Calculated properties

| compound | space group | system | functional | remark | result | observed |
|---|---|---|---|---|---|---|
| GeTe2O6 | No. 14 | - | HSE06@PBE | - | calculated minimum direct band gap 5.560 eV | - |
| rock-salt AgCl | No. 225 | - | PBEsol | - | static dielectric constant 11.7 | static permittivity 12.3 (at 2 MHz) |
| Hf3V2Se10 | No. 164 | +1.5% biaxial strain parallel to (0001) | PBE+D3(BJ) | doubtful | mean density of states in a window of roughly ±0.4 eV centred on EF 0.416 states/eV per atom; largest local spin magnetic moment μ_spin 1.310 μB; elastic strain energy 3.778 meV/atom | - |
| CdHgTe2 | P3m1 | -2% biaxial strain in the (0001) plane | PBEsol | - | lowest optical phonon frequency at Γ (imaginary shown as negative) 21.53 cm-1 | - |
| FeCoPt2 | No. 47 | - | SevenNet-0 (machine-learned potential) | without LO-TO splitting | top zone-centre optical mode 174 cm-1 | - |
| TaPtS3Se | - | sheet, biaxial in-plane strain ε = -2% | PBE | - | mean density of states in a window of roughly ±0.2 eV centred on EF 0.589 states/eV per atom | - |
| Fe3Co3Pb2C2 | No. 115 | - | PET-OMat-S (machine-learned potential) | - | lowest optical phonon frequency at Γ (imaginary shown as negative) 76.54 cm-1 | - |
| LaFeIn2 | No. 65 | - | MACE-MPA-0 (machine-learned potential) | - | B0 62 GPa | - |